a (001)-oriented cubic CaPtGe surface (P2$_{1}$3, cubic) (9.6-Å-thick slab) was studied in DFT-PBEsol, where its density of states N(E) averaged over approximately E$_{F}$ ± 0.2 eV equals 0.546 states/eV per atom.

a (010)-oriented monoclinic IrNi$_{5}$ surface (Cm, monoclinic) (5.1-Å-thick slab) was studied in DFT-r2SCAN, where its density of states N(E) averaged over approximately E$_{F}$ ± 0.2 eV equals 0.949 states/eV per atom, its spin polarization near the Fermi level equals -70.01 % and its highest spin moment of any atom equals 1.054 Bohr magnetons.

Within DFT-HSE06, a (10$\bar{1}$0)-oriented trigonal In$_{2}$GaAs$_{2}$Sb surface (P$\bar{3}$m1, trigonal) (10.2-Å-thick slab) is found to have a work function Φ of 4.06 eV.

Nb4W2RuCu (R-3m) was studied in DFT-PBEsol, where its density of states N(E) averaged over approximately E$_{F}$ ± 0.4 eV equals 0.604 states/eV per atom.